Computed values

clean monoclinic WO3(001), ordered monolayer of the carboxylic acid C12H24O3 (R-COOH → RCOO* + H*, R = 11-hydroxyundecyl, H* on a surface anion) | r2SCAN+rVV10 on rev-vdW-DF2 geometries (remark: this kind of calculation missed its lab check; at one density or more, protons moved, so the layer isn't quite the equation's product) | more stable of the coverages 1.84 and 3.69 by energy per molecule: 3.69 molecules/nm²
surface reaction Al(CH3)3F_ads → Al(CH3)2F_ads + CH3_ads over Mo(111) | r2SCAN+rVV10//rev-vdW-DF2 (remark: this method puts whole depositions too far uphill) | Δ_rE for separately adsorbed species: -1.92 eV
4H-SiC, Pt substitutional on Si, polytype 4H, site Si_h, q = +2, N_def = 1E20 cm^-3, carrier scattering excluded, direction-averaged | PBEsol (partly with r2SCAN force constants) + T-matrix and Boltzmann transport (remark: the same calculation in r2SCAN missed its lab check on dopants that give free carriers; the defect's scattering is probably a little low; from a small supercell, whose images affect the defect strongly) | lattice contribution to the thermal conductivity at 200 K: 168 W/m·K | lattice contribution to the thermal conductivity at 400 K: 104 W/m·K | lattice contribution to the thermal conductivity at 600 K: 77.7 W/m·K
low-density amorphous InGaZnO4 (5.53 g/cm³), H on metal at an O vacancy holding two H (charge +2) | LAK on r2SCAN geometries (remark: such values missed their lab check, which had only other elements; a learned potential made the glass; some sites include a lasting rearrangement of the glass) | mean magnitude of the ²H quadrupolar coupling constant C_Q over 8 sites: 0.062 MHz | ²H nuclear quadrupole coupling constant C_Q (absolute value, minimum over 8 sites): 0.031 MHz | max. absolute ²H QCC (C_Q, 8 sites): 0.079 MHz | ²H NQCC (C_Q) magnitude scatter (1σ, N = 8 sites): 0.016 MHz
Pca21-phase Hf0.5Zr0.5O2 doped with 6.25% La and 3.12% Ce (cation-site basis) and containing 1.56% compensating O vacancies (O-site basis), fully relaxed (zero stress), one Zr15Hf14La2CeO63 SQS realization, single ferroelectric domain, Voigt axes 1 ∥ long lattice vector and 3 ∥ P counted from fluorite | DFT-HSE06 (remark: not checked against measurements) | elastic constant C11: 320 GPa | elastic constant C22: 376 GPa | elastic constant C33: 380 GPa | elastic constant C23: 128 GPa | elastic constant C13: 100 GPa | elastic constant C12: 125 GPa
CH3CHO* → CH3CO* + H* on Ru(10-15) | optB88-vdW//rev-vdW-DF2 (remark: the same calculation in rev-vdW-DF2 missed its lab check) | activation energy from the adsorbed reactant: 0.13 eV | apparent activation energy relative to the gas-phase reactant: -1.57 eV
fcc La (space group Fm-3m), r2SCAN structure | DFT-HSE06 (remark: the structure isn't fully relaxed; the lattice has imaginary phonons at 295 K in one or more functionals) | ⟨v_F⟩: 5.42 ×10⁵ m/s
In-Ga-Zn oxide (amorphous, 1:1:4 metal atomic ratio), O atom (bonded to 1 In and 3 Zn at 1.95 to 2.26 Å), defect-free, melt-quenched sample 4 | r2SCAN with semicore states (remark: such values missed their lab check; a learned potential made the glass) | ¹⁷O quadrupolar coupling constant C_Q: -2.15 MHz